Formula  Method  Remark  Result
LaSr on HfO2  r²SCAN  a learned potential made the glass  separated-electrode WF 2.627 eV
crystalline Ta3ZrN4 on HfO2, interfacial oxygen 7 nm⁻²  r²SCAN  a learned potential made the glass  separated-electrode WF 5.147 eV
crystalline NbW on HfO2, interfacial oxygen 2 nm⁻²  r²SCAN  a learned potential made the glass  separated-electrode WF 4.779 eV; unrelaxed work of separation 2.958 J/m²
crystalline Ag3Mo on HfO2, interfacial oxygen 4.5 nm⁻²  r²SCAN  a learned potential made the glass  separated-electrode WF 5.602 eV; unrelaxed work of separation 3.551 J/m²
Mo3Ta on HfSiO4  r²SCAN  a learned potential made the glass  separated-electrode WF 3.893 eV; unrelaxed work of separation 1.889 J/m²
In3Ti on Al2O3  r²SCAN  a learned potential made the glass  separated-electrode WF 4.062 eV; unrelaxed work of separation 0.603 J/m²
crystalline W3Zn on Al2O3, interfacial oxygen 2 nm⁻²  r²SCAN  a learned potential made the glass  separated-electrode WF 4.848 eV; unrelaxed work of separation 2.458 J/m²
Ru3Zn on ZrO2  r²SCAN  a learned potential made the glass  separated-electrode WF 4.350 eV; unrelaxed work of separation 1.518 J/m²
largely disordered PtTi on HfO2  r²SCAN  a learned potential made the glass  separated-electrode WF 3.864 eV; unrelaxed work of separation 4.682 J/m²
largely disordered MgY on Al2O3, interfacial oxygen 4.5 nm⁻²  r²SCAN  a learned potential made the glass  separated-electrode WF 3.211 eV
Hf3Ba on Al2O3  r²SCAN  a learned potential made the glass  separated-electrode WF 2.341 eV; unrelaxed work of separation 2.149 J/m²
crystalline NbAlC2 on HfO2, interfacial oxygen 7 nm⁻²  r²SCAN  a learned potential made the glass  separated-electrode WF 5.203 eV
Ba on amorphous Al2O3  r²SCAN  a learned potential made the glass  separated-electrode WF 2.331 eV
crystalline TaTiN2 on amorphous HfO2 with 7 O/nm² between them  r²SCAN  a learned potential made the glass  separated-electrode WF 6.764 eV
largely disordered Zr3Cr on HfO2, interfacial oxygen 4.5 nm⁻²  r²SCAN  a learned potential made the glass  separated-electrode WF 3.730 eV
crystalline TaTc on amorphous ZrO2 with 2 O/nm² between them  r²SCAN  a learned potential made the glass  separated-electrode WF 4.865 eV; unrelaxed work of separation 3.263 J/m²
Cr3Mo on ZrO2  r²SCAN  a learned potential made the glass  separated-electrode WF 4.068 eV; unrelaxed work of separation 3.139 J/m²
Co3Bi on ZrO2  r²SCAN  a learned potential made the glass  separated-electrode WF 4.045 eV; unrelaxed work of separation 0.281 J/m²
crystalline Zr3MoC4 on ZrO2, interfacial oxygen 7 nm⁻²  r²SCAN  a learned potential made the glass  separated-electrode WF 5.091 eV
Pd3Co on ZrO2  r²SCAN  a learned potential made the glass  separated-electrode WF 4.799 eV; unrelaxed work of separation 1.303 J/m²
Ti3Si on ZrO2  r²SCAN  a learned potential made the glass  separated-electrode WF 3.508 eV; unrelaxed work of separation 4.090 J/m²
crystalline HfYN2 on Al2O3  r²SCAN  a learned potential made the glass  separated-electrode WF 2.419 eV; unrelaxed work of separation 1.901 J/m²
largely disordered CdV on HfO2, interfacial oxygen 2 nm⁻²  r²SCAN  a learned potential made the glass  separated-electrode WF 4.545 eV; unrelaxed work of separation 2.426 J/m²
crystalline MoWN2 on Al2O3, interfacial oxygen 7 nm⁻²  r²SCAN  a learned potential made the glass  separated-electrode WF 6.084 eV